First-principles data

LDA gives a neutral selenium-on-sulfur antisite defect in NbS2Se6W3 (Imm2, No. 44) (24-atom cell, μ_i = μ_i(pure element)) (remark: doubtful: it includes the strain energy of another functional's geometry) a formation energy of 0.51 eV.

HSE06 predicts that a calcium substitutional on magnesium in As2Mg (I4_122, No. 98) (substituted fraction x = 1/8) has a computed largest energy gap near the Fermi level of 1.420 eV and a computed E_gap (HOMO-LUMO) of 1.420 eV.

PBEsol predicts that a (110) slab of CuTa5W4 (P4/mmm, No. 123) (4.5 Å thick layer) has a WF of 4.69 eV.

r2SCAN gives a film, in (100) orientation, of CoScZr2 (ca. 9 Å thick, in the ordered crystal's own setting, outermost Co sites occupied by Ir) a WF of 3.58 eV.